DFT results

We ran LDA on wurtzite-type AlN with lutetium substituted on 33.3% of the cation sites (0 GPa, one Al₃₂Lu₁₆N₄₈ quasirandom supercell, spatially uniform +P to −P switching through P6_3/mmc) (remark: the same calculation in r2SCAN+rVV10 missed its lab check; real films switch at far lower fields) and found that its intrinsic coercive field from the path's steepest slope (forward) is 15.7 MV/cm and its intrinsic coercive field from the path's steepest slope (backward) is 15.7 MV/cm.

We ran LAK on r2SCAN geometries on an In atom (with a share of the trapped electrons; neighbours O at 2.09, 2.13, 2.31 and 2.32 Å; nearest metal Zn at 2.60 Å; 4.65 Å from the defect) at interstitial H (charge -1; as a hydroxyl; nearest metals Zn at 2.4 Å, Zn at 2.5 Å, Zn at 2.6 Å, Ga at 2.6 Å and Zn at 3.0 Å) in amorphous InGaZnO_x (In/Ga/Zn molar ratio 1/3/6) (remark: such values missed their lab check, which had only other elements; a learned potential made the glass; metals trap two of the electrons, and in HSE06 such forms are almost never as stable as charge +1; includes a lasting rearrangement of the glass) and found that its quadrupole coupling C_Q of ¹¹⁵In is -409 MHz and its field-gradient asymmetry η is 0.04.

When decomposition of adsorbed CHCHO to adsorbed HCO and adsorbed CH on the Rh(211) surface is calculated with RPBE//rev-vdW-DF2, the activation barrier from the adsorbed reactant is 1.05 eV.

We ran ωB97X-D3(BJ) on the gas-phase reaction Si(CH3)3(N(CH3)2) + Si(OCH3)(OSiH3)3 → Si(CH3)3(OCH3) + Si(OSiH3)3(N(CH3)2) (second reactant: a molecular model of a methoxy group; surface modeled: silica) and found that its Si-N distance (reacting bond in the first reactant) is 1.74 Å, its Si-N Mayer bond order (reacting bond in the first reactant) is 1.07, its Hirshfeld charge on the Si in the first reactant is 0.41 e, its Si-O distance (reacting bond in the second reactant) is 1.62 Å, its Si-O Mayer bond order (reacting bond in the second reactant) is 1.24 and its Hirshfeld charge on the Si at the reaction site in the second reactant is 0.6 e.

We ran r2SCAN+rVV10 on tetraisopropoxohafnium adsorbed on bare Cu(111) (1.48 nm² cell) and found that its shortest distance from the molecule's O to the surface's Cu is 2.12 Å, its shortest distance from the molecule's Hf to the surface's Cu is 3.16 Å, its elongation of the molecule's most stretched Hf-O bond on adsorption is 4 % and its net Bader charge of the adsorbed molecule is -0.06 e.

We ran r2SCAN+rVV10 on MoF6 adsorbed on amorphous Si₃N₄ film surface with NH₂ and NH site densities of 4.3 and 4.3 nm⁻², respectively (in-plane cell area 1.16 nm²) (remark: one patch of a glass that a learned potential made; the slab has a lower form) and found that its shortest distance from the molecule's Mo to the surface's N is 2.32 Å, its shortest distance from the molecule's F to the surface's H is 2.12 Å and its net Bader charge of the adsorbed molecule is -0.38 e.

When a pair made of an interstitial O atom and an interstitial N atom in 4H-SiC (4H polytype, charge -1, Cs symmetry, atom: the defect's O, with 1 C and 3 Si as neighbours) is calculated with r²SCAN, the single-atom (Einstein) wavenumber (stiffest axis, with all other atoms held) is 767 cm-1, the single-atom (Einstein) wavenumber (middle axis, with all other atoms held) is 623 cm-1 and the single-atom (Einstein) wavenumber (softest axis, with all other atoms held) is 532 cm-1.

When (001)-oriented polar orthorhombic Hf₀.₅Zr₀.₅O₂ (space group Pca2_1) between short-circuited boron-terminated ZrB₂(0001) electrodes (8 cation planes thick, ordered alloy, AlB2-type ZrB2 strained to fit the film, abrupt single-domain model, polarization counted from cubic fluorite, planes counted from the interface that the polarization points away from) is calculated with r2SCAN+rVV10 (remark: not checked against measurements), the mean cation Bader charge in cation plane 1 is 2.54 e, the mean cation Bader charge in cation plane 2 is 2.67 e, the mean cation Bader charge in cation plane 3 is 2.67 e, the mean cation Bader charge in cation plane 4 is 2.67 e, the mean cation Bader charge in cation plane 5 is 2.67 e and the mean cation Bader charge in cation plane 6 is 2.67 e.